{"compound": "an adlayer of Cp on Si-terminated C54-TiSi2(111)", "system": "1.82 nm² cell", "method": "RPBE//rev-vdW-DF2", "remark": "not checked against measurements; lies above a mixture of thinner and denser layers in rev-vdW-DF2", "mean formation energy per adsorbate (2.8 per nm², against CH4(g) and H2(g)) [eV]": 6.99}
{"compound": "CH3C-covered Pt(111)", "system": "supercell area of 1.29 nm²", "method": "optB88-vdW//rev-vdW-DF2", "mean formation energy per adsorbate (0.8 per nm², against CH4(g) and H2(g)) [eV]": 0.83, "mean formation energy per adsorbate (3.1 per nm², against CH4(g) and H2(g)) [eV]": 0.96, "mean formation energy per adsorbate (4.7 per nm², against CH4(g) and H2(g)) [eV]": 1.09, "mean formation energy per adsorbate (6.2 per nm², against CH4(g) and H2(g)) [eV]": 1.29, "mean formation energy per adsorbate (7.8 per nm², against CH4(g) and H2(g)) [eV]": 1.52, "mean formation energy per adsorbate (8.6 per nm², against CH4(g) and H2(g)) [eV]": 1.65}
{"compound": "γ-TiAl(110) (Al termination) with a CH3CH(CH3)O adlayer", "system": "supercell area of 1.37 nm²", "method": "RPBE//rev-vdW-DF2", "remark": "not checked against measurements; the surface itself rearranges; at best metastable in rev-vdW-DF2; may be far too high, as forms that rebuild the surface were set aside", "mean formation energy per adsorbate (8.8 per nm², against CH4(g), H2O(g) and H2(g)) [eV]": 5.06}
{"compound": "an adlayer of CN on Ir(211)", "system": "1.09 nm² cell", "method": "RPBE//rev-vdW-DF2", "mean formation energy per adsorbate (9.1 per nm², against CH4(g), NH3(g) and H2(g)) [eV]": 3.00, "mean formation energy per adsorbate (11.0 per nm², against CH4(g), NH3(g) and H2(g)) [eV]": 3.22}
{"compound": "an adlayer of atomic N on N/Ti-terminated TiN(100)", "system": "1.07 nm² cell", "method": "r2SCAN+rVV10//rev-vdW-DF2", "remark": "not checked against measurements", "mean formation energy per adsorbate (0.9 per nm², against N2(g)) [eV]": 0.94}
{"compound": "NH-covered Si-terminated (10-11) surface of hexagonal MoSi2", "system": "supercell area of 1.07 nm²", "method": "rev-vdW-DF2", "remark": "not checked against measurements; the surface itself rearranges; lies above a mixture of thinner and denser layers in rev-vdW-DF2; may be far too high, as forms that rebuild the surface were set aside", "mean formation energy per adsorbate (16.9 per nm², against NH3(g) and H2(g)) [eV]": -0.23}
{"compound": "adlayer of dmpd on Ru(10-11)", "system": "0.93 nm² cell, dmpd: 2,4-dimethylpentadienyl", "method": "rev-vdW-DF2", "remark": "not checked against measurements", "mean formation energy per adsorbate (1.1 per nm², against CH4(g) and H2(g)) [eV]": 3.70, "mean formation energy per adsorbate (2.2 per nm², against CH4(g) and H2(g)) [eV]": 4.24}
{"compound": "Br adatom overlayer on Al/Sc-terminated Al3Sc(111)", "system": "supercell area of 1.16 nm²", "method": "rev-vdW-DF2", "remark": "not checked against measurements", "mean formation energy per adsorbate (0.9 per nm², against Br2(g)) [eV]": -2.31, "mean formation energy per adsorbate (1.7 per nm², against Br2(g)) [eV]": -2.32, "mean formation energy per adsorbate (3.4 per nm², against Br2(g)) [eV]": -2.27, "mean formation energy per adsorbate (4.3 per nm², against Br2(g)) [eV]": -2.23, "mean formation energy per adsorbate (5.2 per nm², against Br2(g)) [eV]": -2.20, "mean formation energy per adsorbate (6.0 per nm², against Br2(g)) [eV]": -2.16}
{"compound": "adlayer of atomic O on Si-terminated IrSi(011) (axes b < a < c)", "system": "supercell area of 1.57 nm²", "method": "RPBE//rev-vdW-DF2", "remark": "not checked against measurements; lies above a mixture of thinner and denser layers in rev-vdW-DF2", "mean formation energy per adsorbate (2.5 per nm², against O2(g)) [eV]": -1.87}
{"compound": "an adlayer of CH3O on Rh(111)", "system": "1.01 nm² cell", "method": "rev-vdW-DF2", "remark": "at best metastable in rev-vdW-DF2", "mean formation energy per adsorbate (11.9 per nm², against CH4(g), H2O(g) and H2(g)) [eV]": 1.81}
{"compound": "an adlayer of atomic N on Hf/N-terminated HfN(100)", "system": "1.03 nm² cell", "method": "RPBE//rev-vdW-DF2", "remark": "not checked against measurements; the surface itself rearranges; the program warned about an electronic state; may be far too high, as forms that rebuild the surface were set aside", "mean formation energy per adsorbate (5.8 per nm², against N2(g)) [eV]": 0.68, "mean formation energy per adsorbate (7.8 per nm², against N2(g)) [eV]": 0.79, "mean formation energy per adsorbate (9.7 per nm², against N2(g)) [eV]": 0.83}
{"compound": "overlayer of N(CH3)2 on Al-terminated Al3Ti(110)", "system": "supercell area of 1.4 nm²", "method": "optB88-vdW//rev-vdW-DF2", "remark": "not checked against measurements", "mean formation energy per adsorbate (5.7 per nm², against CH4(g), NH3(g) and H2(g)) [eV]": 1.24, "mean formation energy per adsorbate (6.4 per nm², against CH4(g), NH3(g) and H2(g)) [eV]": 1.51}